DFT results

TiN (Fm-3m), ordered alloy with Cr on 1 of 8 Ti sites, neutral Ti7CrN8 cell of symmetry Fm-3m, in tension along [100], other stresses relaxed by r2SCAN (remark: the structure may change to another form before the highest stress; the magnetic moment jumps along the path) → interatomic distance of the most elongated Cr-N neighbor pair at 22.5% strain in tension 2.835 angstrom, interatomic distance of the most elongated Cr-N neighbor pair at 25% strain in tension 2.902 angstrom